When rhombohedral BaSiF6 (barium fluosilicate) in R-3 is calculated with HSE06+BSE, the binding energy of the lowest direct exciton is 1.782 eV and the refractive index at 589 nm with excitons is 1.511.
When orthorhombic BN (boron nitride) in Fmm2 (applied [001]–[010] shear of +5.4%) is calculated with HSE06+BSE, the binding energy of the lowest direct exciton is 0.752 eV, the energy of the lowest bright exciton is 5.075 eV and the refractive index at 589 nm with excitons is 2.194. When unstrained BN (cubic (zincblende), F-43m) is measured, the refractive index is 2.117 (at 589 nm, 300 K). When unstrained BN (hexagonal, P63/mmc) is measured, the exciton binding energy is 150 meV (approximate).
When thortveitite (scandium pyrosilicate) in C2/m is calculated with HSE06+BSE, the binding energy of the lowest direct exciton is 1.167 eV, the energy of the lowest bright exciton is 5.809 eV and the refractive index at 589 nm with excitons is 1.907. In experiments on it, the refractive index is 1.756 (thortveitite, single crystal, at 589 nm, least principal value).
We ran HSE06+BSE on delafossite silver aluminium oxide in R-3m and found that its binding energy of the lowest direct exciton is 0.431 eV, its energy of the lowest bright exciton is 3.880 eV and its refractive index at 589 nm with excitons is 2.474.
When hexagonal MgCN2 (magnesium carbodiimide) in P63/mmc is calculated with HSE06+BSE, the binding energy of the lowest direct exciton is 1.226 eV and the refractive index at 589 nm with excitons is 1.897.
We ran HSE06+BSE on hexagonal NaF (sodium fluoride) in P63/mmc and found that its binding energy of the lowest direct exciton is 2.125 eV, its energy of the lowest bright exciton is 5.542 eV and its refractive index at 589 nm with excitons is 1.378. Measurements on NaF (Fm-3m) find an exciton binding energy of 800 meV, or 0.8 eV (Frenkel exciton). Measurements on NaF (villiaumite, Fm-3m) find a refractive index of 1.327 (at 589 nm).
When rhombohedral Li2SiTeO6 in R3 is calculated with HSE06+BSE, the binding energy of the lowest direct exciton is 1.393 eV, the energy of the lowest bright exciton is 4.385 eV and the refractive index at 589 nm with excitons is 1.915.
We ran G0W0+BSE on KN3 in R-3m and found that its binding energy of the lowest direct exciton is 4.085 eV, its energy of the lowest bright exciton is 6.372 eV and its refractive index at 589 nm with excitons is 1.539.